Relaxed structures from a DFT study of an O vacancy near the interface of orthorhombic Hf0.5Zr0.5O2(100) on amorphous Al2O3

They can include metastable forms and reference structures, such as a clean host or a free molecule. Learned potentials proposed many of the starting structures, and made any amorphous part.

A periodic cell (Al108Hf50O361Zr50, charge -2), relaxed in HSE06:
569
Lattice="11.3553 11.343 0 -11.2586 11.343 0 0 0 24.4208" pbc="T T T"
O -7.691 8.174 0.12
O 3.616 8.176 0.12
O -3.761 8.659 0.096
O 7.543 8.664 0.103
O -6.827 10.778 0.091
O 4.484 10.779 0.097
O -5.057 12.947 0.094
O 6.253 12.943 0.102
O -4.145 15.312 0.053
O 7.16 15.312 0.061
O 1.381 3.395 0.16
O -2.675 6.1 0.172
O 1.428 14.736 0.168
O -6.557 15.838 0.232
O 4.748 15.837 0.233
O -2.628 17.448 0.175
O -1.229 10.064 0.395
O 10.07 10.07 0.385
O -0.17 6.455 0.51
O -9.499 10.993 0.512
O 1.813 10.992 0.515
O -2.282 13.53 0.493
O 9.012 13.526 0.479
O -0.122 17.806 0.519
Zr -4.902 11.124 0.954
Zr 6.41 11.121 0.963
Zr 4.15 6.389 1.062
Zr -9.347 12.987 1.131
Zr 1.962 12.986 1.137
Zr 4.194 17.727 1.063
Zr -2.438 4.248 1.157
Zr -0.2 8.303 1.24
Zr -2.389 15.593 1.158
Zr -0.157 19.662 1.239
Hf 1.08 5.066 1.42
Hf 1.125 16.412 1.425
Hf -3.75 7.211 1.508
Hf -8.06 9.735 1.464
Hf 3.253 9.736 1.469
Hf 9.915 11.961 1.55
Hf -5.721 14.393 1.47
Hf 5.589 14.391 1.472
Hf -3.693 18.561 1.518
Hf -1.39 11.96 1.557
O -7.481 13.178 1.792
O 3.827 13.178 1.799
O -3.155 10.964 1.954
O 8.156 10.963 1.97
O -0.656 4.049 2.07
O 1.544 8.616 2.073
O -0.607 15.394 2.077
O 1.587 19.96 2.076
O -5.377 6.185 2.235
O 5.938 6.185 2.232
O -1.858 7.928 2.418
O -1.805 19.273 2.427
O 0.414 1.15 2.476
O 2.797 5.654 2.522
O -6.221 10.225 2.459
O 5.093 10.224 2.465
O 0.468 12.489 2.49
O 2.847 16.994 2.521
O -3.951 14.762 2.562
O 7.359 14.761 2.563
O -7.453 8.013 2.739
O 3.867 8.012 2.735
O -5.209 12.571 2.707
O 6.103 12.568 2.709
O 1.625 3.41 2.783
O -2.939 5.674 2.797
O 1.676 14.752 2.791
O -2.885 17.015 2.799
O -0.757 10.304 2.88
O -0.693 21.635 2.851
O 0.381 6.433 3.082
O -4.207 8.556 3.092
O 7.111 8.554 3.114
O -8.66 10.959 3.109
O 2.653 10.958 3.116
O 0.435 17.765 3.093
O -1.86 13.125 3.207
O 9.446 13.122 3.2
O -6.378 15.306 3.212
O 4.932 15.304 3.214
Zr -2.514 9.66 3.713
Zr 8.819 9.663 3.729
Zr -6.912 11.982 3.735
Zr 4.403 11.982 3.74
Zr -0.155 2.889 3.783
Zr 2.123 7.441 3.791
Zr -0.103 14.236 3.79
Zr 2.156 18.786 3.802
Zr -4.712 5.133 3.871
Zr -4.662 16.476 3.868
Hf 3.074 4.09 4.121
Hf -1.417 6.372 4.081
Hf -5.976 8.654 4.093
Hf 5.344 8.655 4.105
Hf -10.503 10.897 4.1
Hf 0.807 10.908 4.109
Hf -3.696 13.189 4.085
Hf 7.616 13.189 4.091
Hf 3.127 15.434 4.123
Hf -1.36 17.708 4.093
O 0.966 8.875 4.65
O -3.576 11.122 4.624
O -8.069 13.371 4.617
O 3.252 13.374 4.635
O -1.282 4.343 4.657
O -5.841 6.625 4.704
O 5.463 6.626 4.699
O 7.733 11.117 4.652
O -1.225 15.68 4.669
O 0.999 20.217 4.66
O 0.158 1.279 5.107
O 2.42 5.838 5.121
O -2.082 8.109 5.082
O -6.611 10.396 5.111
O 4.707 10.399 5.116
O 0.208 12.636 5.128
O 2.472 17.178 5.115
O -2.033 19.439 5.093
O -4.319 14.88 5.181
O 6.999 14.883 5.176
O 1.32 3.554 5.408
O -3.194 5.833 5.384
O -7.735 8.126 5.382
O 3.567 8.132 5.371
O -0.914 10.376 5.449
O 10.331 10.375 5.398
O -5.444 12.643 5.379
O 5.864 12.65 5.372
O 1.391 14.891 5.42
O -3.14 17.156 5.371
O -0.164 6.589 5.797
O -4.665 8.872 5.793
O 6.641 8.862 5.83
O -9.211 11.095 5.826
O 2.107 11.111 5.83
O -2.407 13.372 5.819
O 8.9 13.369 5.821
O -6.921 15.64 5.837
O 4.414 15.654 5.836
O -0.121 17.916 5.814
Zr -2.542 4.08 6.421
Zr 4.234 6.374 6.416
Zr -0.289 8.64 6.409
Zr -4.798 10.906 6.4
Zr 6.521 10.917 6.41
Zr -9.316 13.135 6.409
Zr 2.037 13.137 6.434
Zr -2.507 15.417 6.429
Zr 4.281 17.712 6.415
Zr -0.278 20.006 6.441
Hf 0.973 5.158 6.734
Hf -3.534 7.432 6.717
Hf 3.254 9.702 6.745
Hf -1.262 11.969 6.734
Hf 1.012 16.493 6.731
Hf -3.481 18.731 6.711
Hf -8.061 9.695 6.753
Hf 10.025 11.928 6.76
Hf -5.769 14.226 6.754
Hf 5.557 14.224 6.76
O 6.084 6.173 7.204
O -0.716 4.031 7.305
O -5.221 6.292 7.255
O 1.535 8.611 7.299
O -2.991 10.847 7.312
O -7.484 13.069 7.3
O 3.865 13.067 7.329
O -0.664 15.316 7.297
O 1.596 19.907 7.292
O 8.281 10.818 7.418
O 0.44 1.167 7.695
O 2.743 5.681 7.709
O 0.524 12.465 7.73
O 7.316 14.808 7.745
O 2.783 17.02 7.689
O -1.776 7.984 7.755
O -6.259 10.207 7.787
O 5.03 10.2 7.771
O -3.994 14.74 7.752
O -1.747 19.286 7.774
O -0.533 21.557 7.929
O -2.841 5.706 7.991
O -7.398 7.958 8.009
O 3.908 7.967 7.984
O -0.657 10.226 8.042
O -5.127 12.496 8.044
O 6.271 12.523 8.018
O -2.794 16.991 7.983
O 1.614 3.415 8.061
O 1.679 14.734 8.07
O 0.398 6.338 8.432
O 9.46 13.186 8.444
O 7.114 8.274 8.482
O -4.128 8.539 8.452
O -8.617 10.817 8.492
O 2.714 10.799 8.519
O -1.842 13.123 8.48
O -6.355 15.315 8.498
O 4.967 15.351 8.489
O 0.433 17.626 8.456
Zr -4.657 5.184 9.009
Zr 2.151 7.399 9.008
Zr -4.647 16.539 9.014
Zr 2.183 18.705 9.007
Zr -0.197 2.881 9.063
Zr -2.449 9.736 9.085
Zr -6.884 11.926 9.051
Zr 4.561 11.864 9.085
Zr -0.135 14.215 9.056
Zr 8.469 9.677 9.242
Hf -10.515 10.761 9.27
Hf 0.858 10.814 9.304
Hf -1.38 17.77 9.347
Hf 3.106 3.998 9.38
Hf -1.396 6.433 9.354
Hf -5.913 8.581 9.409
Hf 5.395 8.678 9.431
Hf -3.65 13.21 9.408
Hf 3.184 15.299 9.396
Hf 7.706 13.238 9.455
O -5.909 6.546 9.837
O 5.361 6.534 9.832
O 0.926 8.81 9.909
O 1.028 20.118 9.926
O -1.155 4.457 10.004
O -3.579 11.186 9.979
O -8.042 13.318 9.954
O 3.302 13.281 9.985
O -1.168 15.722 9.994
O 0.234 1.183 10.223
O 2.454 5.735 10.239
O 2.527 17.055 10.235
O 0.264 12.544 10.292
O -4.207 14.954 10.319
O 7.125 14.973 10.327
O -1.996 8.153 10.422
O 8.18 11.429 10.362
O -3.217 5.928 10.544
O -6.549 10.339 10.506
O -3.185 17.249 10.543
O -1.986 19.471 10.464
O -0.991 10.456 10.643
O 5.848 12.711 10.647
O -0.818 21.735 10.646
O 1.319 3.476 10.722
O -7.756 8.055 10.677
O 3.493 8.066 10.662
O 4.643 10.331 10.681
O -5.505 12.703 10.723
O 1.376 14.811 10.726
O -4.516 8.916 11.01
O 9.118 13.584 11.139
O -0.165 6.66 11.181
O -9.165 10.913 11.209
O 2.051 10.893 11.234
O -2.355 13.383 11.155
O -6.877 15.601 11.244
O 4.432 15.576 11.235
O -0.129 17.958 11.162
Zr -9.423 12.877 11.526
Zr 1.943 12.877 11.525
Zr 4.105 6.304 11.619
Zr 6.563 10.83 11.575
Zr -2.632 15.515 11.631
Zr 4.164 17.613 11.644
Zr -2.648 4.215 11.657
Zr -0.231 8.782 11.651
Zr -4.786 10.875 11.697
Zr -0.174 20.099 11.662
Hf 0.798 5.072 11.858
Hf 0.854 16.401 11.867
Hf -3.424 7.445 11.967
Hf -3.36 18.788 11.964
Hf -7.916 9.54 12.118
Hf 9.953 11.905 12.053
Hf 3.401 9.524 12.164
Hf -1.241 11.973 12.168
Hf 5.379 14.031 12.223
Hf -5.96 14.072 12.23
O -5.395 6.862 12.344
O 5.905 7.036 12.26
O -0.805 15.494 12.65
O -0.841 4.204 12.682
O 2.343 5.93 12.729
O -2.871 10.707 12.712
O 2.396 17.283 12.727
O 1.485 8.542 12.823
O 8.445 10.649 12.762
O -7.873 13.326 12.755
O 3.454 13.323 12.783
O 1.571 19.886 12.801
O 0.319 1.644 12.858
O 0.431 13.005 12.922
O -4.174 14.73 12.943
O 7.133 14.754 12.939
O -2.987 5.749 13.117
O -1.624 8.111 13.134
O -0.206 10.372 13.141
O -2.962 17.066 13.074
O -1.557 19.421 13.15
O -0.146 21.704 13.122
O -6.101 9.792 13.194
O -5.171 12.255 13.219
O 6.121 12.27 13.167
O 5.231 9.761 13.3
O 3.805 7.694 13.43
O -7.485 7.698 13.452
O -3.912 8.284 13.838
O -1.919 2.005 13.884
Al -0.378 2.974 13.903
O 1.353 3.854 13.925
Al -5.675 7.825 13.89
Al 5.629 7.878 13.88
O 7.423 8.215 13.877
O -8.434 10.444 13.914
O 2.87 10.45 13.93
O -1.84 13.348 13.9
Al -0.298 14.346 13.931
O 1.411 15.228 13.92
Al 2.094 7.16 14.054
Al -2.617 9.531 14.075
Al 8.687 9.497 14.109
O -6.859 15.135 14.141
O 4.45 15.16 14.144
Al 2.159 18.514 14.051
Al 2.874 2.898 14.189
Al 1.197 9.919 14.204
Al 2.932 14.259 14.195
Al 1.242 21.275 14.19
Al -3.356 14.095 14.347
Al 7.932 14.08 14.34
O 0.306 6.387 14.493
O 0.37 17.727 14.486
Al -3.636 5.756 14.75
O 5.91 6.089 14.718
Al -1.139 7.364 14.739
Al -3.59 17.132 14.723
O -5.382 6.102 14.799
Al 6.435 11.637 14.777
Al -4.853 11.675 14.841
Al -1.065 18.706 14.754
Al 4.228 9.941 15.026
Al -7.088 9.95 15.009
Al 4.469 5.187 15.177
Al 4.521 16.532 15.201
O 1.588 8.432 15.306
O 7.765 10.531 15.281
O -3.511 10.568 15.272
O 1.626 19.779 15.296
O -3.253 4.147 15.412
Al 0.94 4.952 15.393
O 2.749 5.815 15.36
O -1.273 9.058 15.42
O -3.192 15.515 15.396
Al 1.013 16.313 15.404
O 2.803 17.168 15.369
O -1.225 20.393 15.432
O -6.023 8.536 15.5
O 5.253 8.49 15.528
O 7.036 13.122 15.461
O -4.256 13.162 15.489
O -0.528 3.872 15.575
O -8.884 13.424 15.56
O 2.396 13.46 15.566
O -0.466 15.235 15.58
O -2.391 6.606 15.743
O -10.528 10.976 15.653
O 0.782 10.978 15.656
O -2.325 17.937 15.739
O -6.229 11.316 15.818
O 5.081 11.315 15.816
O -8.058 9.929 16.535
O 3.249 9.936 16.549
Al -9.588 12.237 16.513
Al 1.724 12.246 16.511
Al -1.962 3.995 16.635
Al -0.282 9.961 16.599
Al -1.909 15.365 16.628
Al -0.238 21.308 16.599
O 4.454 4.91 16.936
Al 6.125 8.148 17.013
Al -5.177 8.155 17
Al 2.214 8.642 16.959
Al -3.081 10.31 16.963
Al 8.209 10.304 16.967
O 4.497 16.251 16.957
Al 2.257 19.984 16.951
O -2.24 2.33 17.248
O 1.158 5.219 17.219
Al -3.927 13.337 17.183
Al 7.363 13.318 17.154
O -2.177 13.693 17.247
O 1.211 16.567 17.23
O -3.444 8.638 17.339
O 7.862 8.627 17.348
O -4.655 6.467 17.435
O -4.603 17.799 17.414
Al 2.915 5.659 17.453
O -1.479 10.917 17.452
O 9.817 10.91 17.452
Al -6.96 10.995 17.498
Al 4.355 11.006 17.496
Al 2.966 17.005 17.474
Al -2.75 6.878 17.672
Al -2.699 18.222 17.671
O 0.481 1.39 17.752
O 3.078 7.375 17.781
O 0.717 9.163 17.826
O -3.931 11.649 17.771
O 7.364 11.643 17.773
O 0.536 12.74 17.752
O 3.123 18.724 17.784
O 0.765 20.508 17.824
O -5.958 9.414 17.941
O 5.357 9.423 17.945
O -8.471 11.961 17.866
O 2.845 11.979 17.862
O -4.812 14.568 17.89
O 6.495 14.564 17.861
Al -5.318 16.204 17.901
Al 5.996 16.199 17.903
O -2.331 5.074 17.985
O -2.282 16.422 17.99
Al -1.192 1.224 18.159
Al -1.133 12.578 18.156
O -0.981 7.14 18.271
O -0.93 18.484 18.271
Al 0.211 5.839 18.594
Al 0.259 17.183 18.603
O -6.194 11.654 18.997
O 5.109 11.655 19.005
Al -9.618 12.412 19.181
Al 1.694 12.415 19.18
O 3.099 5.33 19.287
Al 0.043 8.325 19.317
O 3.145 16.678 19.303
Al 0.091 19.671 19.316
O 1.206 6.981 19.497
Al -4.374 11.443 19.479
Al 6.93 11.447 19.48
O 1.253 18.327 19.503
Al -6.318 9.202 19.62
Al 4.987 9.21 19.622
O -3.329 6.803 19.728
O -5.4 16.283 19.67
O 5.913 16.274 19.671
O -3.283 18.147 19.727
O -1.144 2.078 19.752
O 1.658 2.824 19.755
O -0.469 4.708 19.764
Al 3.048 7.229 19.754
O -8.092 9.188 19.848
O 3.213 9.188 19.845
O -1.097 13.418 19.755
O 1.706 14.169 19.762
O -0.422 16.05 19.769
Al 3.094 18.575 19.765
O -6.325 7.464 19.875
O 4.985 7.47 19.868
Al -2.275 5.129 19.953
O -10.782 11.179 19.995
O 0.526 11.18 19.995
Al -2.229 16.473 19.957
O -1.474 8.897 20.145
O -2.541 11.483 20.106
O 8.769 11.487 20.095
O -1.426 20.239 20.145
Al 3.03 3.874 20.243
O -3.193 3.689 20.319
Al -5.002 6.452 20.346
Al 6.304 6.457 20.349
O -6.826 14.178 20.336
O 4.48 14.181 20.349
O -3.145 15.03 20.319
Al 3.078 15.218 20.253
Al 0.053 3.17 20.398
O -4.924 10.016 20.368
O 6.383 10.021 20.374
Al -6.816 12.421 20.446
O -4.48 12.977 20.368
O 6.827 12.978 20.371
Al 0.101 14.511 20.405
O -8.495 11.874 20.511
O 2.812 11.874 20.511
Al 4.49 12.423 20.453
Al -4.997 14.725 20.477
Al 6.312 14.723 20.493
Al -2.688 13.294 20.647
Al 8.62 13.297 20.642
Al -1.074 10.59 20.672
Al 10.231 10.591 20.669
Al -9.255 10.23 20.755
Al 2.051 10.23 20.754
O 0.826 8.927 20.98
O 0.874 20.271 20.98
Al -2.401 7.691 21.15
Al -2.354 19.035 21.151
O -1.984 5.985 21.563
O -1.938 17.329 21.566
O 3.038 7.163 21.813
O 3.083 18.507 21.816
O 2.489 4.29 21.934
O 2.533 15.632 21.942
O -3.567 8.71 22.034
O 7.74 8.71 22.037
O -6.267 11.642 21.973
O 5.036 11.644 21.98
O 0.189 2.745 22.112
O -4.889 6.254 22.084
Al -4.996 10.295 22.12
Al 6.306 10.302 22.125
O 0.234 14.086 22.119
O -4.839 17.602 22.085
O -5.039 14.876 22.289
O 6.277 14.87 22.3
O 0.466 6.353 22.45
Al 0.266 8.111 22.419
O -8.524 10.086 22.422
O 2.782 10.086 22.423
O -1.013 10.552 22.425
O 10.292 10.555 22.419
O -2.54 13.409 22.414
O 8.772 13.406 22.407
Al 0.313 19.455 22.419
O 0.511 17.698 22.454
O -6.012 8.886 22.567
O 5.294 8.888 22.569
Al 2.124 5.898 22.653
Al 2.168 17.242 22.657
Al -7.714 8.544 22.813
Al 3.592 8.544 22.812
Al 1.765 2.973 22.91
O -1.447 7.977 22.896
Al 1.809 14.315 22.917
O -1.399 19.322 22.897
Al -4.711 7.778 23.116
Al 6.596 7.781 23.12
Al -7.631 11.479 23.109
Al 3.673 11.478 23.117
Al -1.249 5.994 23.297
Al -1.202 17.341 23.302
Al -1.138 2.466 23.422
Al -2.466 9.573 23.417
Al 8.838 9.575 23.413
O -3.893 10.856 23.408
O 7.415 10.86 23.409
O -8.547 12.94 23.38
O 2.759 12.94 23.386
Al -1.092 13.809 23.433
Al 7.343 13.845 23.414
Al -3.981 13.853 23.398
Al -5.207 16.334 23.418
Al 6.101 16.329 23.421
O -1.275 4.219 23.779
O 0.806 8.931 23.844
Al 0.237 10.67 23.835
O -1.225 15.566 23.784
O 0.852 20.279 23.842
Al 0.282 22.017 23.828
O -0.182 1.092 24.231
O -0.132 12.431 24.238
O -5.386 6.685 24.338
O 5.918 6.686 24.337
O 2.428 5.828 24.379
O 2.473 17.17 24.38
